Formula; Space group; System; Theory; Remark; Result
KBiTi₂O₆; P4/mmm, #123; at p = 2.5 GPa; DFT-PBEsol; doubtful; directionally averaged hole effective mass (harmonic mean) 1.508 m0
Pb₂HfTiO₆; P4mm, #99; (100) in-plane biaxial strain of -0.75%; AM05; -; directionally averaged hole effective mass (harmonic mean) 0.541 m0
HfZr₄O₁₀; R3̄m, #166; at p = 5 GPa; DFT (r2SCAN); -; directionally averaged hole effective mass (harmonic mean) 0.715 m0
ScInGa₂O₆; Cm, #8; (001) in-plane biaxial strain of +1%; DFT-PBEsol; doubtful; directionally averaged hole effective mass (harmonic mean) 4.787 m0
Y₃AlO₆; R3, #146; -; DFT-PBE; doubtful; directionally averaged hole effective mass (harmonic mean) 2.245 m0
SnSrTi₂O₆; P4/mmm, #123; -; LDA (VWN); doubtful; directionally averaged hole effective mass (harmonic mean) 0.842 m0
MgZn₃O₄; P3m1, #156; (0001) in-plane biaxial strain of -0.8%; WC; -; directionally averaged hole effective mass (harmonic mean) 0.630 m0
LiNbO3-type NiTiO₃; -; -; DFT-PBEsol; doubtful; directionally averaged hole effective mass (harmonic mean) 3.783 m0
WMoS₂Se₂; P3m1, #156; (0001) in-plane biaxial strain of +1.5%; vdW-DF-C09; -; directionally averaged hole effective mass (harmonic mean) 0.691 m0
BaSrTi2O6; Pm; +2.4% biaxial strain in the (100) plane; DFT-PBE; -; directionally averaged hole effective mass (harmonic mean) 1.254 m0
Pb₃Zr₂SnO₉; Amm2, #38; -; DFT-PBE; doubtful; directionally averaged hole effective mass (harmonic mean) 0.821 m0
orthorhombic CaF₂; -; ε = -3% along [010], all other strain components zero; DFT (r2SCAN); doubtful; directionally averaged hole effective mass (harmonic mean) 2.340 m0
HfZr₂SiO₈; I4̄, #82; at p = 15 GPa; WC; -; directionally averaged hole effective mass (harmonic mean) 1.957 m0
CdZnW2O8; P2; +2.4% uniaxial strain along [100]; DFT-PBE; doubtful; directionally averaged hole effective mass (harmonic mean) 2.215 m0
Ga7P6As; Imm2; +2% uniaxial strain along [100]; DFT-PBE; -; "directionally averaged hole effective mass (harmonic mean) 0.174 m0; energy difference ΔE with respect to the unstrained lattice 3.139 meV per atom; uniaxial normal stress (compression negative) 2.424 GPa"
HfZrO₄; P4̄m2, #115; +2% uniaxial deformation along [110]; DFT-PBEsol; doubtful; directionally averaged hole effective mass (harmonic mean) 1.476 m0